Relaxed structures from a DFT study of Cl substituting for Cu at the coincidence interface of Al-terminated θ-CuAl2(001) with N-terminated WC-type TaN(0001)

They can include metastable forms and reference structures, such as a clean host or a free molecule. Learned potentials proposed many of the starting structures, and made any amorphous part.

A slab (Al70Cu35N60Ta45), relaxed in r2SCAN with the first 48 atoms held:
210
Lattice="6.0007 6.0007 0 -12.0015 6.0007 0 0 0 35.67" pbc="T T F"
Ta 0.441 1.294 13.439
Ta 2.414 3.296 13.401
Ta -6.003 5.741 13.444
Ta -8.792 6.501 13.379
Ta -3.972 7.672 13.428
Ta -4.737 10.483 13.443
Ta -2.379 2.1 13.466
Ta -5.167 2.895 13.484
Ta -0.363 4.107 13.478
Ta -3.17 4.881 13.535
Ta 4.445 5.267 13.467
Ta 1.62 6.073 13.479
Ta -1.151 6.881 13.515
Ta -6.811 8.509 13.485
Ta -2.006 9.705 13.464
N 0.851 2.896 14.829
N -1.916 3.66 14.823
N -4.884 4.519 14.79
N -7.643 5.353 14.808
N 0.045 5.705 14.819
N -10.351 6.089 14.806
N -2.757 6.54 14.824
N -5.588 7.357 14.766
N 2.057 7.645 14.844
N -8.462 8.091 14.787
N -3.585 9.213 14.848
N -1.157 0.886 14.882
N 2.834 4.846 14.869
N -6.291 10.122 14.871
N -0.752 8.518 15.038
Al -6.489 4.3 15.822
Al -5.239 8.851 15.843
Al -0.708 2.571 15.868
Al 3.184 6.413 15.864
Al -8.789 6.513 15.942
Al -2.411 8.03 15.896
Al -5.866 11.696 15.854
Al 2.431 3.262 15.98
Cu -4.394 6.072 15.993
Al 0.871 7.958 16.275
Cu -2.256 4.601 16.615
Al 0.235 5.35 16.665
Al -6.303 6.619 17.544
Al -4.516 4.263 17.617
Cu -1.063 0.654 17.703
Cu -2.762 2.56 17.84
Cu -3.429 9.233 17.809
Cu -8.434 8.206 17.868
N -1.25 0.968 6.515
N 0.751 2.969 6.51
N -2.046 3.766 6.535
N -4.841 4.563 6.535
N 2.753 4.971 6.513
N -7.643 5.362 6.508
N -0.045 5.766 6.534
N -10.449 6.167 6.499
N -2.842 6.562 6.536
N -5.645 7.365 6.512
N 1.956 7.767 6.534
N -8.447 8.169 6.498
N -0.841 8.562 6.533
N -3.644 9.365 6.512
N -6.45 10.17 6.506
Ta 0.403 1.315 7.565
Ta -2.394 2.114 7.592
Ta -5.192 2.912 7.6
Ta 2.405 3.317 7.561
Ta -0.393 4.114 7.59
Ta -3.191 4.912 7.605
Ta 4.405 5.317 7.573
Ta -5.994 5.714 7.578
Ta 1.607 6.115 7.591
Ta -8.796 6.516 7.553
Ta -1.191 6.912 7.603
Ta -3.994 7.715 7.579
Ta -6.795 8.516 7.566
Ta -1.992 9.714 7.578
Ta -4.796 10.515 7.564
N -1.177 0.893 9.141
N 0.822 2.896 9.135
N 2.827 4.899 9.14
N -7.568 5.285 9.136
N -10.377 6.09 9.125
N -5.57 7.291 9.14
N -8.372 8.095 9.125
N -3.567 9.287 9.14
N -6.373 10.092 9.134
N -1.975 3.694 9.162
N -4.768 4.488 9.163
N 0.027 5.695 9.161
N -2.766 6.486 9.165
N 2.027 7.694 9.161
N -0.768 8.487 9.162
Ta 0.423 1.292 10.542
Ta 2.426 3.295 10.535
Ta -8.775 6.49 10.525
Ta -6.774 8.494 10.546
Ta -4.773 10.489 10.542
Ta -2.374 2.093 10.571
Ta -5.172 2.892 10.581
Ta -0.375 4.093 10.568
Ta -3.172 4.889 10.588
Ta 4.429 5.293 10.554
Ta -5.972 5.692 10.555
Ta 1.628 6.094 10.569
Ta -1.17 6.891 10.585
Ta -3.97 7.686 10.554
Ta -1.968 9.687 10.557
N -1.175 0.89 11.993
N 0.82 2.891 11.978
N -1.98 3.698 12.025
N -4.779 4.498 12.026
N 2.834 4.899 11.992
N -7.58 5.293 11.98
N 0.025 5.701 12.019
N -10.387 6.095 11.968
N -2.763 6.479 12.026
N -5.59 7.309 11.982
N 2.022 7.699 12.018
N -8.379 8.103 11.964
N -0.774 8.499 12.023
N -3.571 9.29 11.986
N -6.373 10.096 11.997
Cu -10.681 7.285 17.721
Cu 2.154 6.402 18.089
Cu -0.382 3.387 18.168
Cu -6.927 3.844 18.214
Cu -3.779 6.673 18.236
Cu -6.07 9.1 18.189
Al -8.775 5.52 18.511
Al 3.874 4.616 18.916
Al -2.337 4.719 19.233
Al -1.688 7.638 19.226
Al -5.482 11.414 19.303
Al 0.287 5.634 19.534
Al 1.729 2.952 19.612
Al -4.417 2.519 19.718
Al -1.494 1.477 19.813
Al -5.58 5.426 19.81
Al -7.302 7.438 19.892
Al -4.375 8.565 19.915
Cu -9.585 6.612 20.547
Cu -0.532 3.557 20.647
Cu 2.429 6.314 20.602
Cu -6.544 3.344 20.685
Cu -3.499 6.383 20.714
Cu -6.478 9.543 20.704
Al -7.612 5.424 21.825
Al 4.524 5.502 21.812
Al 0.453 1.467 21.858
Al -2.667 2.526 21.929
Al -1.503 5.494 21.926
Al -2.583 8.486 21.921
Al -4.462 10.485 21.911
Al -4.532 4.338 22.007
Al 1.459 4.415 21.993
Al -5.65 7.342 22.021
Al 0.38 7.384 21.962
Al -8.59 8.552 21.984
Cu -6.621 3.467 23.138
Cu -0.549 3.453 23.087
Cu -3.565 6.405 23.114
Cu 2.392 6.439 23.107
Cu -9.537 6.488 23.109
Cu -6.505 9.492 23.205
Al -1.532 1.443 24.05
Al 3.363 4.36 24.039
Al -2.63 4.345 24.2
Al -1.612 7.45 24.24
Al -4.521 8.417 24.227
Al -5.561 11.637 24.171
Al -4.635 2.48 24.302
Al -8.68 4.477 24.283
Al -5.62 5.448 24.343
Al 0.256 5.469 24.294
Al -7.543 7.374 24.302
Al 1.503 2.417 24.363
Cu -0.448 3.318 25.597
Cu -6.676 3.371 25.629
Al 2.49 6.33 25.628
Cu -3.566 6.384 25.593
Al -6.556 9.716 25.754
Cu -2.802 2.638 26.047
Cu -5.846 7.305 26.268
Al -0.758 0.932 26.465
Cu 2.916 4.113 26.453
Al -3.15 8.864 26.463
Al -7.638 5.448 26.585
Al -10.451 5.299 26.651
Cu -1.381 7.168 26.704
Al -4.782 4.461 26.803
Cu 0.567 5.199 26.813
Cu 1.499 2.068 26.943
Al -2.011 4.851 26.885
Cu 0.983 7.846 26.939
Al -7.963 8.288 27.505
Al -3.755 6.701 28.115
Al -0.386 3.259 28.241
Al 4.716 4.92 28.247
Al -5.413 8.937 28.271
Al -0.805 9.107 28.282
Al 2.306 6.007 28.389
Cu -9.114 6.437 28.379
Al -3.163 2.669 28.516
Al -0.341 6.326 28.837
Al -6.608 6.444 28.849
Al 0.523 0.719 28.898
Al -3.16 10.109 28.935
Al -4.893 4.634 29.587
Al -2.321 4.914 29.708

A slab (Al70ClCu34N60Ta45), relaxed in r2SCAN with the first 48 atoms held:
210
Lattice="6.0007 6.0007 0 -12.0015 6.0007 0 0 0 35.67" pbc="T T F"
Ta 0.441 1.294 13.439
Ta 2.414 3.296 13.401
Ta -6.003 5.741 13.444
Ta -8.792 6.501 13.379
Ta -3.972 7.672 13.428
Ta -4.737 10.483 13.443
Ta -2.379 2.1 13.466
Ta -5.167 2.895 13.484
Ta -0.363 4.107 13.478
Ta -3.17 4.881 13.535
Ta 4.445 5.267 13.467
Ta 1.62 6.073 13.479
Ta -1.151 6.881 13.515
Ta -6.811 8.509 13.485
Ta -2.006 9.705 13.464
N 0.851 2.896 14.829
N -1.916 3.66 14.823
N -4.884 4.519 14.79
N -7.643 5.353 14.808
N 0.045 5.705 14.819
N -10.351 6.089 14.806
N -2.757 6.54 14.824
N -5.588 7.357 14.766
N 2.057 7.645 14.844
N -8.462 8.091 14.787
N -3.585 9.213 14.848
N -1.157 0.886 14.882
N 2.834 4.846 14.869
N -6.291 10.122 14.871
N -0.752 8.518 15.038
Al -6.489 4.3 15.822
Al -5.239 8.851 15.843
Al -0.708 2.571 15.868
Al 3.184 6.413 15.864
Al -8.789 6.513 15.942
Al -2.411 8.03 15.896
Al -5.866 11.696 15.854
Al 2.431 3.262 15.98
Cu -4.394 6.072 15.993
Al 0.871 7.958 16.275
Cu -2.256 4.601 16.615
Al 0.235 5.35 16.665
Al -6.303 6.619 17.544
Al -4.516 4.263 17.617
Cu -1.063 0.654 17.703
Cu -2.762 2.56 17.84
Cu -3.429 9.233 17.809
Cu -8.434 8.206 17.868
N -1.25 0.968 6.515
N 0.751 2.969 6.51
N -2.046 3.766 6.535
N -4.841 4.563 6.535
N 2.753 4.971 6.513
N -7.643 5.362 6.508
N -0.045 5.766 6.534
N -10.449 6.167 6.499
N -2.842 6.562 6.536
N -5.645 7.365 6.512
N 1.956 7.767 6.533
N -8.447 8.169 6.498
N -0.841 8.562 6.533
N -3.644 9.365 6.512
N -6.45 10.17 6.506
Ta 0.403 1.316 7.564
Ta -2.394 2.114 7.592
Ta -5.192 2.912 7.6
Ta 2.405 3.317 7.561
Ta -0.393 4.114 7.589
Ta -3.191 4.912 7.605
Ta 4.405 5.317 7.573
Ta -5.994 5.714 7.578
Ta 1.607 6.115 7.591
Ta -8.796 6.516 7.553
Ta -1.191 6.912 7.603
Ta -3.994 7.715 7.578
Ta -6.795 8.516 7.566
Ta -1.992 9.714 7.578
Ta -4.796 10.516 7.564
N -1.177 0.893 9.141
N 0.822 2.896 9.135
N 2.827 4.899 9.139
N -7.568 5.285 9.136
N -10.377 6.09 9.124
N -5.571 7.291 9.14
N -8.372 8.095 9.124
N -3.567 9.287 9.14
N -6.373 10.092 9.134
N -1.975 3.694 9.162
N -4.768 4.488 9.163
N 0.027 5.695 9.161
N -2.766 6.486 9.165
N 2.027 7.694 9.161
N -0.768 8.487 9.162
Ta 0.423 1.292 10.541
Ta 2.426 3.295 10.535
Ta -8.775 6.49 10.525
Ta -6.774 8.494 10.546
Ta -4.773 10.489 10.542
Ta -2.374 2.093 10.571
Ta -5.172 2.892 10.581
Ta -0.375 4.093 10.568
Ta -3.172 4.889 10.588
Ta 4.429 5.293 10.554
Ta -5.972 5.692 10.555
Ta 1.628 6.094 10.569
Ta -1.17 6.891 10.585
Ta -3.97 7.686 10.554
Ta -1.968 9.687 10.557
N -1.175 0.89 11.993
N 0.82 2.891 11.978
N -1.981 3.698 12.025
N -4.779 4.498 12.026
N 2.835 4.899 11.992
N -7.58 5.293 11.98
N 0.025 5.701 12.019
N -10.387 6.095 11.968
N -2.764 6.479 12.026
N -5.59 7.309 11.982
N 2.022 7.7 12.018
N -8.379 8.103 11.964
N -0.774 8.499 12.023
N -3.571 9.291 11.986
N -6.373 10.095 11.997
Cu -10.686 7.282 17.726
Cu 2.151 6.407 18.082
Cu -0.39 3.378 18.176
Cu -6.937 3.868 18.216
Cu -3.777 6.669 18.241
Cu -6.062 9.094 18.192
Al -8.792 5.532 18.517
Al 3.867 4.613 18.882
Al -2.333 4.721 19.232
Al -1.677 7.64 19.204
Al -5.498 11.432 19.317
Al 0.29 5.629 19.523
Al 1.725 2.936 19.613
Al -4.403 2.528 19.733
Al -1.507 1.481 19.807
Al -5.555 5.415 19.813
Al -7.299 7.438 19.9
Al -4.365 8.552 19.913
Cu 2.414 6.335 20.59
Cu -9.585 6.613 20.577
Cu -6.531 3.334 20.683
Cu -0.538 3.56 20.659
Cu -3.482 6.382 20.723
Cu -6.487 9.553 20.689
Al 0.412 1.477 21.848
Al -7.595 5.425 21.769
Al 4.449 5.491 21.792
Al -2.53 8.441 21.933
Al -4.435 10.45 21.859
Al -2.651 2.531 21.954
Al -4.503 4.369 22.041
Al 1.467 4.441 21.977
Al -1.492 5.503 21.957
Al -5.625 7.33 22.022
Al 0.405 7.382 21.992
Al -8.635 8.549 22.012
Cu -6.566 3.456 23.148
Cu -0.554 3.475 23.099
Cu -3.511 6.433 23.137
Cu 2.443 6.436 23.119
Cu -9.584 6.456 23.155
Cu -6.543 9.438 23.162
Al -5.781 11.61 23.893
Al -8.614 4.376 24.097
Al -1.622 1.586 24.172
Al 3.353 4.338 24.167
Al -4.495 8.438 24.215
Al -4.55 2.513 24.283
Al -2.572 4.394 24.323
Al 0.414 5.441 24.275
Al -5.628 5.528 24.288
Al -7.579 7.426 24.3
Al 1.411 2.474 24.375
Al -1.512 7.429 24.377
Cu -6.759 3.607 25.633
Cu -3.588 6.508 25.578
Cu -0.511 3.486 25.675
Al -9.851 6.139 25.699
Al 2.541 6.415 25.806
Al -6.357 9.644 25.764
Al -0.637 0.382 26.228
Cu -5.884 7.24 26.252
Cu 2.109 4.045 26.376
Al -3.259 9.413 26.511
Cu -8.348 8.083 26.664
Cu 0.771 8.103 26.673
Cu 0.299 5.702 26.762
Al -4.819 4.744 26.867
Al -2.092 5.062 26.916
Cu -1.668 7.525 26.917
Cu 1.049 1.891 27.006
Al -7.509 5.598 27.02
Cl -3.042 2.124 27.554
Al 4.218 4.586 27.872
Al -3.932 7.208 28.086
Al -0.164 3.664 28.287
Al -0.753 9.32 28.317
Al -5.173 9.842 28.341
Al -9.606 6.17 28.478
Al -6.898 7.801 28.778
Al -0.225 0.743 28.871
Al 2.428 2.87 28.89
Al 1.778 5.486 29.005
Al -0.853 6.415 28.989
Al -5.686 5.517 29.394
Al -3.043 4.688 29.456
Al -2.623 1.722 29.806

A slab (Al70Cu35N60Ta45), relaxed in r2SCAN with the first 48 atoms held:
210
Lattice="6.0007 6.0007 0 -12.0015 6.0007 0 0 0 35.67" pbc="T T F"
Ta 0.441 1.294 13.439
Ta 2.414 3.296 13.401
Ta -6.003 5.741 13.444
Ta -8.792 6.501 13.379
Ta -3.972 7.672 13.428
Ta -4.737 10.483 13.443
Ta -2.379 2.1 13.466
Ta -5.167 2.895 13.484
Ta -0.363 4.107 13.478
Ta -3.17 4.881 13.535
Ta 4.445 5.267 13.467
Ta 1.62 6.073 13.479
Ta -1.151 6.881 13.515
Ta -6.811 8.509 13.485
Ta -2.006 9.705 13.464
N 0.851 2.896 14.829
N -1.916 3.66 14.823
N -4.884 4.519 14.79
N -7.643 5.353 14.808
N 0.045 5.705 14.819
N -10.351 6.089 14.806
N -2.757 6.54 14.824
N -5.588 7.357 14.766
N 2.057 7.645 14.844
N -8.462 8.091 14.787
N -3.585 9.213 14.848
N -1.157 0.886 14.882
N 2.834 4.846 14.869
N -6.291 10.122 14.871
N -0.752 8.518 15.038
Al -6.489 4.3 15.822
Al -5.239 8.851 15.843
Al -0.708 2.571 15.868
Al 3.184 6.413 15.864
Al -8.789 6.513 15.942
Al -2.411 8.03 15.896
Al -5.866 11.696 15.854
Al 2.431 3.262 15.98
Cu -4.394 6.072 15.993
Al 0.871 7.958 16.275
Cu -2.256 4.601 16.615
Al 0.235 5.35 16.665
Al -6.303 6.619 17.544
Al -4.516 4.263 17.617
Cu -1.063 0.654 17.703
Cu -2.762 2.56 17.84
Cu -3.429 9.233 17.809
Cu -8.434 8.206 17.868
N -1.25 0.968 6.515
N 0.751 2.969 6.51
N -2.046 3.766 6.535
N -4.841 4.563 6.535
N 2.753 4.971 6.513
N -7.643 5.362 6.508
N -0.045 5.766 6.534
N -10.449 6.167 6.499
N -2.842 6.562 6.536
N -5.645 7.365 6.512
N 1.956 7.767 6.533
N -8.447 8.169 6.498
N -0.841 8.562 6.533
N -3.644 9.365 6.512
N -6.45 10.17 6.506
Ta 0.403 1.315 7.564
Ta -2.394 2.114 7.592
Ta -5.192 2.912 7.6
Ta 2.405 3.318 7.561
Ta -0.393 4.114 7.589
Ta -3.191 4.912 7.605
Ta 4.405 5.317 7.573
Ta -5.994 5.714 7.578
Ta 1.607 6.115 7.591
Ta -8.796 6.516 7.553
Ta -1.191 6.912 7.603
Ta -3.994 7.715 7.578
Ta -6.795 8.516 7.566
Ta -1.992 9.714 7.578
Ta -4.796 10.515 7.564
N -1.177 0.893 9.141
N 0.822 2.896 9.135
N 2.827 4.899 9.139
N -7.568 5.285 9.136
N -10.377 6.09 9.124
N -5.571 7.291 9.14
N -8.372 8.095 9.124
N -3.567 9.287 9.14
N -6.373 10.092 9.134
N -1.975 3.694 9.162
N -4.768 4.488 9.163
N 0.027 5.695 9.161
N -2.766 6.486 9.165
N 2.027 7.694 9.161
N -0.768 8.487 9.162
Ta 0.423 1.292 10.541
Ta 2.426 3.294 10.535
Ta -8.775 6.49 10.525
Ta -6.774 8.494 10.546
Ta -4.773 10.489 10.542
Ta -2.374 2.093 10.57
Ta -5.172 2.892 10.581
Ta -0.375 4.093 10.568
Ta -3.172 4.889 10.588
Ta 4.429 5.293 10.554
Ta -5.972 5.692 10.555
Ta 1.628 6.094 10.569
Ta -1.17 6.891 10.585
Ta -3.97 7.686 10.554
Ta -1.968 9.687 10.557
N -1.175 0.89 11.993
N 0.82 2.891 11.978
N -1.98 3.698 12.025
N -4.779 4.498 12.026
N 2.835 4.899 11.992
N -7.58 5.293 11.98
N 0.025 5.701 12.019
N -10.387 6.095 11.968
N -2.764 6.479 12.026
N -5.59 7.309 11.982
N 2.022 7.699 12.018
N -8.379 8.103 11.964
N -0.774 8.499 12.023
N -3.571 9.29 11.986
N -6.373 10.095 11.997
Cu -10.686 7.272 17.715
Cu 2.157 6.402 18.078
Cu -0.386 3.385 18.166
Cu -6.938 3.858 18.228
Cu -6.058 9.088 18.195
Cu -3.794 6.677 18.25
Al -8.799 5.527 18.523
Al 3.869 4.605 18.87
Al -2.337 4.722 19.228
Al -1.691 7.636 19.23
Al -5.499 11.421 19.334
Al 0.3 5.636 19.522
Al 1.739 2.912 19.604
Al -4.436 2.522 19.704
Al -1.487 1.485 19.804
Al -5.588 5.418 19.821
Al -7.33 7.431 19.909
Al -4.354 8.587 19.931
Cu -0.517 3.568 20.631
Cu 2.434 6.351 20.581
Cu -9.592 6.587 20.596
Cu -6.547 3.337 20.702
Cu -3.504 6.379 20.718
Cu -6.496 9.54 20.693
Al -7.613 5.416 21.839
Al 4.47 5.484 21.789
Al 0.429 1.464 21.856
Al -2.652 2.576 21.895
Al 1.518 4.428 21.933
Al -1.49 5.52 21.905
Al -4.46 10.448 21.922
Al -4.529 4.354 22.031
Al -5.646 7.347 22.009
Al 0.411 7.374 21.951
Al -2.546 8.436 21.955
Al -8.628 8.533 22.033
Cu -0.537 3.488 23.043
Cu -3.52 6.43 23.133
Cu 2.452 6.459 23.085
Cu -6.583 3.396 23.168
Cu -9.601 6.43 23.199
Cu -6.543 9.476 23.197
Al -5.837 11.68 24
Al -1.647 1.621 24.082
Al -8.601 4.369 24.211
Al 3.392 4.377 24.216
Al 0.495 5.399 24.177
Al -4.517 8.462 24.174
Al -4.593 2.461 24.334
Al -2.557 4.436 24.269
Al -5.666 5.51 24.257
Al -7.585 7.427 24.291
Al 1.458 2.442 24.378
Al -1.486 7.296 24.417
Cu -0.479 3.513 25.621
Cu -3.628 6.491 25.566
Cu -0.741 9.358 25.639
Al -10.014 5.901 25.932
Al 2.561 6.445 25.854
Al -6.277 9.887 25.935
Cu -2.783 2.765 26.098
Cu -5.854 7.431 26.243
Al -0.724 0.925 26.341
Cu 1.98 4.186 26.305
Al -4.74 4.472 26.537
Al -7.451 5.563 26.537
Cu 0.106 5.906 26.479
Cu -8.263 8.331 26.542
Al -3.536 9.121 26.559
Cu 1.328 1.989 26.93
Cu -1.79 7.488 27.024
Al -2.135 4.963 27.118
Cu 1.108 8.038 27.266
Al 4.385 5.113 28.079
Al -3.998 6.732 28.078
Al 0.001 3.774 28.189
Al -0.737 9.357 28.25
Al -2.461 1.936 28.478
Al 1.83 5.787 28.53
Al -9.049 6.549 28.537
Al -6.605 8.459 28.516
Al -4.925 10.544 28.456
Al 2.625 3.189 28.756
Al 0.142 1.101 28.913
Al -0.649 6.501 28.939
Al -6.332 5.825 29.03
Al -4.099 4.019 29.071

A slab (Al70ClCu34N60Ta45), relaxed in r2SCAN with the first 48 atoms held:
210
Lattice="6.0007 6.0007 0 -12.0015 6.0007 0 0 0 35.67" pbc="T T F"
Ta 0.441 1.294 13.439
Ta 2.414 3.296 13.401
Ta -6.003 5.741 13.444
Ta -8.792 6.501 13.379
Ta -3.972 7.672 13.428
Ta -4.737 10.483 13.443
Ta -2.379 2.1 13.466
Ta -5.167 2.895 13.484
Ta -0.363 4.107 13.478
Ta -3.17 4.881 13.535
Ta 4.445 5.267 13.467
Ta 1.62 6.073 13.479
Ta -1.151 6.881 13.515
Ta -6.811 8.509 13.485
Ta -2.006 9.705 13.464
N 0.851 2.896 14.829
N -1.916 3.66 14.823
N -4.884 4.519 14.79
N -7.643 5.353 14.808
N 0.045 5.705 14.819
N -10.351 6.089 14.806
N -2.757 6.54 14.824
N -5.588 7.357 14.766
N 2.057 7.645 14.844
N -8.462 8.091 14.787
N -3.585 9.213 14.848
N -1.157 0.886 14.882
N 2.834 4.846 14.869
N -6.291 10.122 14.871
N -0.752 8.518 15.038
Al -6.489 4.3 15.822
Al -5.239 8.851 15.843
Al -0.708 2.571 15.868
Al 3.184 6.413 15.864
Al -8.789 6.513 15.942
Al -2.411 8.03 15.896
Al -5.866 11.696 15.854
Al 2.431 3.262 15.98
Cu -4.394 6.072 15.993
Al 0.871 7.958 16.275
Cu -2.256 4.601 16.615
Al 0.235 5.35 16.665
Al -6.303 6.619 17.544
Al -4.516 4.263 17.617
Cu -1.063 0.654 17.703
Cu -2.762 2.56 17.84
Cu -3.429 9.233 17.809
Cu -8.434 8.206 17.868
N -1.25 0.968 6.515
N 0.751 2.969 6.51
N -2.046 3.766 6.535
N -4.841 4.563 6.535
N 2.753 4.971 6.513
N -7.643 5.362 6.508
N -0.045 5.766 6.534
N -10.449 6.167 6.499
N -2.842 6.562 6.536
N -5.645 7.365 6.512
N 1.955 7.767 6.533
N -8.447 8.169 6.498
N -0.841 8.562 6.533
N -3.644 9.365 6.512
N -6.45 10.17 6.506
Ta 0.403 1.316 7.564
Ta -2.394 2.114 7.592
Ta -5.192 2.912 7.6
Ta 2.405 3.317 7.561
Ta -0.393 4.114 7.589
Ta -3.191 4.912 7.605
Ta 4.405 5.317 7.573
Ta -5.994 5.714 7.578
Ta 1.607 6.115 7.591
Ta -8.796 6.516 7.553
Ta -1.191 6.912 7.603
Ta -3.994 7.715 7.578
Ta -6.795 8.516 7.566
Ta -1.993 9.714 7.578
Ta -4.796 10.516 7.564
N -1.177 0.893 9.141
N 0.822 2.896 9.135
N 2.827 4.899 9.139
N -7.568 5.285 9.136
N -10.377 6.09 9.124
N -5.571 7.291 9.14
N -8.372 8.095 9.124
N -3.567 9.287 9.14
N -6.373 10.092 9.134
N -1.975 3.694 9.162
N -4.768 4.488 9.163
N 0.027 5.695 9.161
N -2.765 6.486 9.165
N 2.027 7.694 9.161
N -0.768 8.487 9.162
Ta 0.423 1.292 10.541
Ta 2.426 3.294 10.534
Ta -8.775 6.49 10.524
Ta -6.774 8.494 10.546
Ta -4.773 10.489 10.542
Ta -2.374 2.093 10.571
Ta -5.172 2.892 10.581
Ta -0.375 4.094 10.568
Ta -3.172 4.889 10.588
Ta 4.429 5.293 10.554
Ta -5.972 5.692 10.555
Ta 1.628 6.094 10.569
Ta -1.17 6.891 10.585
Ta -3.97 7.686 10.554
Ta -1.968 9.687 10.557
N -1.175 0.89 11.993
N 0.82 2.891 11.978
N -1.981 3.698 12.025
N -4.779 4.498 12.026
N 2.835 4.899 11.992
N -7.58 5.293 11.98
N 0.025 5.701 12.018
N -10.387 6.095 11.968
N -2.764 6.479 12.026
N -5.59 7.309 11.982
N 2.022 7.699 12.018
N -8.379 8.102 11.964
N -0.774 8.499 12.023
N -3.571 9.291 11.986
N -6.373 10.095 11.997
Cu -10.684 7.276 17.724
Cu 2.17 6.403 18.086
Cu -0.386 3.38 18.166
Cu -6.944 3.85 18.215
Cu -3.79 6.674 18.244
Cu -6.058 9.091 18.193
Al -8.792 5.526 18.505
Al 3.875 4.619 18.886
Al -2.316 4.75 19.212
Al -1.681 7.618 19.203
Al -5.496 11.424 19.327
Al 0.313 5.639 19.525
Al 1.737 2.963 19.584
Al -1.504 1.478 19.81
Al -4.375 2.556 19.751
Al -5.58 5.402 19.814
Al -7.298 7.427 19.897
Al -4.355 8.569 19.919
Cu -9.586 6.625 20.544
Cu -0.533 3.57 20.629
Cu 2.431 6.375 20.609
Cu -6.547 3.31 20.683
Cu -3.509 6.381 20.724
Cu -6.486 9.545 20.698
Al 0.417 1.47 21.824
Al -7.604 5.395 21.782
Al 4.456 5.486 21.808
Al 1.482 4.484 21.937
Al -1.521 5.511 21.92
Al -4.43 10.438 21.888
Al -2.632 2.544 21.965
Al -4.5 4.327 22.005
Al -5.621 7.343 22.026
Al 0.407 7.348 21.963
Al -2.556 8.416 21.955
Al -8.65 8.613 21.953
Cu -0.546 3.499 23.031
Cu -6.573 3.352 23.145
Cu -9.584 6.457 23.086
Cu -3.562 6.404 23.159
Cu 2.469 6.477 23.154
Cu -6.525 9.461 23.175
Al -5.772 11.66 23.939
Al -7.581 7.417 24.13
Al -1.573 1.609 24.192
Al -8.548 4.376 24.182
Al 3.398 4.423 24.249
Al -5.677 5.395 24.182
Al 0.439 5.506 24.21
Al -4.539 2.472 24.337
Al 1.484 2.544 24.253
Al -4.442 8.486 24.256
Al -2.547 4.456 24.384
Al -1.631 7.329 24.439
Cu -0.441 3.549 25.466
Al -9.697 6.276 25.619
Cu -3.82 6.438 25.601
Cu -0.678 9.318 25.626
Al -6.393 9.64 25.727
Al 2.626 6.523 25.948
Cu -2.515 2.798 26.325
Cu 1.769 4.312 26.274
Al -0.556 0.444 26.363
Al -6.383 6.699 26.36
Cu -8.455 8.419 26.392
Al -4.609 4.262 26.524
Al -0.099 6.575 26.593
Cu 1.146 2.049 26.807
Cu -4.554 8.532 26.864
Al -2.604 10.213 26.998
Cu -2.232 7.704 27.086
Al 3.962 4.648 27.688
Cu 1.648 8.029 27.778
Al -0.411 3.772 27.896
Al -4.153 6.411 28.125
Al -5.178 10.575 28.075
Al -8.989 6.627 28.23
Al -0.49 8.981 28.245
Al 1.592 5.668 28.541
Al -6.731 8.337 28.457
Al -2.186 1.296 28.591
Al -3.028 3.896 28.65
Al -6.622 5.551 28.804
Al 2.145 3.101 28.875
Al -1.521 6.108 28.877
Al 0.369 1.04 28.986
Cl -0.946 6.604 30.887
